Computed values

Compound, Space group, Case, Theory, Remark, Result
α-quartz SiO2, #154, "S–S defect pair (S(O)–S(O)), charge +2, atom: S with 1 S at 2.13 Å and 2 Si at 2.21 to 2.32 Å, part of the defect", r2SCAN, -, ground-state Bader charge of S -0.69 e
amorphous-phase In2O3, -, "In atom (bonded to 5 O; 3.65 Å from the defect) at an O vacancy holding two H (charge 0; as two H on metals; the missing O was bonded to 4 In; nearest metals In at 2.1 Å, In at 2.4 Å, In at 2.7 Å, In at 2.8 Å and In at 3.5 Å)", r2SCAN, "such values missed their lab check, which had only other elements; a learned potential made the glass; includes a lasting rearrangement of the glass", QCC C_Q for In-115 223 MHz; electric-field-gradient (EFG) asymmetry η 0.11
a free-standing (100) film of 6 cation layers cut from antipolar orthorhombic (Pbca) HfO2, -, "indexed on a 10.0 × 5.2 × 5.0 Å cell, at -3% biaxial strain, bare", LDA on r2SCAN+rVV10 geometries, not checked against measurements; it may have no barrier to the lower form; only metastable, "surface energy per unit area (mean of both faces, relative to the equally strained crystal) 2.4 J/m2; energy relative to the unstrained bulk monoclinic (P21/c) phase 687.4 meV per cation; magnitude of the vacuum-level offset between the two faces 0.00 eV"
CH2C(O)CHC(CH2)O adsorbed on Ni/Si-terminated NiSi(010) (axes b < a < c), -, -, rev-vdW-DF2, -, net atoms-in-molecules (AIM) charge of the adsorbate -2.12 e; ΔΦ (after minus before adsorption) at one adsorbate per 1.16 nm² -0.50 eV; highest-frequency harmonic mode of the adsorbate 3144 cm⁻¹